{"compound": "W₅V₆Ti", "space_group": "Immm", "method": "DFT-r2SCAN", "mean Bader basin volume (Ti) [Å³]": 10.4, "mean Bader basin volume (V) [Å³]": 10.8, "mean Bader basin volume (W) [Å³]": 19.8}
{"compound": "Rb₄SiTe₄", "space_group": "P4₂/nmc", "method": "r²SCAN+rVV10", "mean Bader basin volume (Rb) [Å³]": 31.6, "mean Bader basin volume (Si) [Å³]": 15.1, "mean Bader basin volume (Te) [Å³]": 58.8}
{"compound": "La₂CaSi₆", "space_group": "P6/mmm", "method": "DFT-r2SCAN", "mean Bader basin volume (Ca) [Å³]": 14.2, "mean Bader basin volume (La) [Å³]": 22.5, "mean Bader basin volume (Si) [Å³]": 22.2}
{"compound": "SnCe₂Cs₂S₆", "space_group": "C2/m", "method": "r²SCAN+rVV10", "mean Bader basin volume (Cs) [Å³]": 38.1, "mean Bader basin volume (Ce) [Å³]": 18.8, "mean Bader basin volume (Sn) [Å³]": 22.3, "mean Bader basin volume (S) [Å³]": 33.3}
{"compound": "Ni₂LaBaP₂", "space_group": "P3̄m1", "method": "DFT-r2SCAN", "mean Bader basin volume (Ba) [Å³]": 25.6, "mean Bader basin volume (La) [Å³]": 20.7, "mean Bader basin volume (Ni) [Å³]": 15.9, "mean Bader basin volume (P) [Å³]": 22.7}
{"compound": "CdAuCa", "space_group": "Pnma", "method": "DFT-r2SCAN", "mean Bader basin volume (Ca) [Å³]": 14.5, "mean Bader basin volume (Au) [Å³]": 32.1, "mean Bader basin volume (Cd) [Å³]": 24.0}
{"compound": "Rh2Pt", "space_group": "P-3m1", "method": "DFT-r2SCAN", "mean Bader basin volume (Rh) [Å³]": 13.7, "mean Bader basin volume (Pt) [Å³]": 15.4}
{"compound": "Y6Si2TeS3", "space_group": "C2/m", "method": "DFT-r2SCAN", "mean Bader basin volume (Y) [Å³]": 16.0, "mean Bader basin volume (Si) [Å³]": 33.7, "mean Bader basin volume (Te) [Å³]": 37.2, "mean Bader basin volume (S) [Å³]": 29.3}
{"compound": "Al₄PdNi₂Co", "space_group": "R3̄m", "method": "DFT-r2SCAN", "mean Bader basin volume (Co) [Å³]": 18.5, "mean Bader basin volume (Ni) [Å³]": 17.2, "mean Bader basin volume (Pd) [Å³]": 22.4, "mean Bader basin volume (Al) [Å³]": 6.0}
{"compound": "LiNa₂SbCl₆", "space_group": "R3", "method": "r²SCAN+rVV10", "mean Bader basin volume (Na) [Å³]": 9.2, "mean Bader basin volume (Li) [Å³]": 3.9, "mean Bader basin volume (Sb) [Å³]": 18.5, "mean Bader basin volume (Cl) [Å³]": 33.0}
{"compound": "C15 Rh₂Eu", "method": "DFT-r2SCAN", "mean Bader basin volume (Eu) [Å³]": 17.3, "mean Bader basin volume (Rh) [Å³]": 18.7}
{"compound": "Rh₄NiCo", "space_group": "C2/m", "method": "DFT-r2SCAN", "mean Bader basin volume (Co) [Å³]": 10.2, "mean Bader basin volume (Ni) [Å³]": 10.6, "mean Bader basin volume (Rh) [Å³]": 14.2}
{"compound": "BaSr2Ga4", "space_group": "Immm", "method": "DFT-r2SCAN", "mean Bader basin volume (Ba) [Å³]": 28.9, "mean Bader basin volume (Sr) [Å³]": 24.0, "mean Bader basin volume (Ga) [Å³]": 33.8}
{"compound": "C11H14Cl2N2Sn", "space_group": "P-1", "method": "r²SCAN+rVV10", "mean Bader basin volume (N) [Å³]": 13.3, "mean Bader basin volume (H) [Å³]": 6.2, "mean Bader basin volume (Sn) [Å³]": 14.1, "mean Bader basin volume (C) [Å³]": 11.0, "mean Bader basin volume (Cl) [Å³]": 33.6}
{"compound": "DyPmK₂Se₄", "space_group": "P2/m", "method": "r²SCAN+rVV10", "mean Bader basin volume (K) [Å³]": 21.3, "mean Bader basin volume (Pm) [Å³]": 19.2, "mean Bader basin volume (Dy) [Å³]": 16.7, "mean Bader basin volume (Se) [Å³]": 38.8}
{"compound": "Sc2Ni2Cu", "space_group": "Immm", "method": "DFT-r2SCAN", "mean Bader basin volume (Sc) [Å³]": 11.3, "mean Bader basin volume (Ni) [Å³]": 18.1, "mean Bader basin volume (Cu) [Å³]": 17.2}